## NbScO4 in Cmmm, no. 65, applied [100]–[001] shear of +3.6%
DFT (r2SCAN) results
directional harmonic mean hole mass ⟨1/mh*⟩⁻¹: 2.065 m0
strain-induced change in total energy: 6.320 meV per atom
shear component of the stress tensor: 4.715 GPa

## alpha-Si3N4 in P31c
DFT (PBEsol) results
remark: doubtful
directional harmonic mean hole mass ⟨1/mh*⟩⁻¹: 1.367 m0

## monoclinic NaOH, under biaxial strain of +1% in the (001) plane
DFT (PBE) results
remark: doubtful
directional harmonic mean hole mass ⟨1/mh*⟩⁻¹: 1.417 m0

## GeSiP2 in P3m1, no. 156
rVV10 results
directional harmonic mean hole mass ⟨1/mh*⟩⁻¹: 0.446 m0

## Te2V2O9 in Fdd2, no. 43, under biaxial strain of +1.5% in the (001) plane
DFT (PBEsol) results
remark: doubtful
directional harmonic mean hole mass ⟨1/mh*⟩⁻¹: 2.699 m0

## SnGeTe2, isolated sheet, both in-plane lattice constants changed by +4%
DFT-LDA results
directional harmonic mean hole mass ⟨1/mh*⟩⁻¹: 0.232 m0
strain-induced change in total energy: 27.10 meV per atom
avg. in-plane σ2D (tension > 0): 2.042 N/m

## Fe2Si3 in P-4c2, -0.75% uniaxial strain along [100]
DFT (PBEsol) results
remark: doubtful: the gap is so narrow that the bands may be inverted
directional harmonic mean hole mass ⟨1/mh*⟩⁻¹: 0.554 m0

## α-NaH2N in Fddd, +1.5% uniaxial strain along [001]
PBEsol+D3(BJ) results
remark: doubtful
directional harmonic mean hole mass ⟨1/mh*⟩⁻¹: 2.634 m0

## Al5InN6 in Cm, no. 8
revTPSS results
remark: doubtful
directional harmonic mean hole mass ⟨1/mh*⟩⁻¹: 0.952 m0

## Sn4S7Se in Cm, no. 8
DFT-LDA results
directional harmonic mean hole mass ⟨1/mh*⟩⁻¹: 0.546 m0

## Bi2Te2S, sheet, +1% biaxial strain in its plane
DFT (PBE) results
directional harmonic mean hole mass ⟨1/mh*⟩⁻¹: 0.377 m0
strain-induced change in total energy: 1.276 meV per atom
avg. in-plane σ2D (tension > 0): 0.803 N/m

## cubic diamond (C)
PBEsol+D3 results
directional harmonic mean hole mass ⟨1/mh*⟩⁻¹: 0.346 m0
experiment: hole mass 1.1 m_e (diamond, single crystal, 1e+16 carriers per cm³, 300 K, type IIb, p-type, optical)